Computed values

HgZn3Se4 (P-43m); LDA; average volume per atom: 23.3 A^3/atom
rhombohedral Ba1 H2 Pd1 (R-3m); PBEsol (remark: doubtful); average electronic part of the relative permittivity: 7.880; long-wavelength index of refraction (isotropic average): 2.807
orthorhombic As1 P1 Ru4 Si2 Sr2 (Amm2); PET-OMat-S (machine-learned potential); VRH shear modulus G: 62.81 GPa; E_VRH: 148.8 GPa; highest Γ-point phonon frequency of the simulation cell: 392.2 cm⁻¹; ΔH_mix relative to SrRu2SiP (I4mm) and SrRu2SiAs (I4mm): 0.427 meV/atom; Poisson's ratio νH in the Hill approximation: 0.185; polycrystalline P-wave velocity: 4.966 km s⁻¹
orthorhombic Mo1 Rh1 W6 (Cmmm); PBEsol; average volume per atom: 15.4 A^3/atom
trigonal S1 Zn1 (P3m1), (0001) plane strained biaxially by +2.4%; SevenNet-l3i5 (machine-learned potential); energy relative to the unstrained structure: 9.554 meV/atom; mean in-plane stress (negative in compression): 3.040 GPa
delta′-NbN (P63/mmc), +1.5% uniaxial strain along [1-100]; CHGNet 0.3.0 (machine-learned potential) (remark: without LO-TO splitting); ω_max(Γ): 493 cm⁻¹
tetragonal Ga1 Si1 Sr1 Zn2 (I4mm); MACE-MPA-0 (machine-learned potential); bulk modulus B0: 54 GPa
monoclinic Ga1 La2 Sb1 Te6 (Cm), cell parameters taken from La2InSbTe6; r²SCAN+D3(BJ); computed lowest direct bandgap: 0.691 eV
tetragonal Ag1 Ir1 Sn4 (P4/mmm); LDA (remark: doubtful: it includes the strain energy of another functional's geometry); E_f: -0.12 eV/atom
NiPd4Al5 (P4/mmm); LDA; DOS within ~0.2 eV of EF: 0.331 states/eV per atom
In2Al5Sb7 (R3m); r2SCAN; D_calc: 4.653 g/cm^3; nearest-neighbor distance averaged over all atoms: 2.692 angstrom; lattice constant a: 4.442 angstrom; lattice parameter c: 76.25 angstrom; avg. NN distance at the Sb site (4 neighbors): 2.722 angstrom
orthorhombic Si2 Ta1 Ti1 (Amm2); r2SCAN; DOS within ~0.2 eV of EF: 0.527 states/eV per atom; average band velocity magnitude at EF: 4.176 10⁵ m/s; ħω_p (directional average): 4.447 eV; direction-averaged ρλ: 12.46 10⁻¹⁶ Ω m²
tetragonal Al3 Rh2 Ti1 (P4/mmm); MS-PBEl; computed energy band gap: 0.00 eV
GaAlB2As4 (Amm2); PBEsol (remark: doubtful); average electronic part of the relative permittivity: 12.52; long-wavelength index of refraction (isotropic average): 3.539
orthorhombic Ca1 Sn2 (Cmcm); r2SCAN (remark: without LO-TO splitting); ω_max(Γ): 202 cm⁻¹
tetragonal Pd5 Sn1 Y1 (P4/mmm); PBEsol; DOS within ~0.2 eV of EF: 0.186 states/eV per atom; VRH shear modulus G: 51.63 GPa; E_VRH: 138.3 GPa; stiffness matrix element C11: 186.5 GPa; stiffness matrix element C12: 119.8 GPa; stiffness matrix element C13: 121.4 GPa